With PBEsol0, we obtain for AgBSeS (space group Cc, monoclinic) a calculated bandgap energy of 3.17 eV.
Calculations on MgSc2HfO6 (space group R3, rhombohedral) with DFT (r2SCAN) (remark: without LO-TO splitting) yield a highest Γ-point phonon frequency of 676 cm⁻¹.
Calculations on Ti3Ag2Ga (space group P4/mmm) with optB88-vdW yield a V/N of 16.7 Å³ per atom.
With r2SCAN+D3(BJ)-ATM, we obtain for ZnGaSbTe (space group R3m, rhombohedral) a V/N of 28.4 Å³ per atom.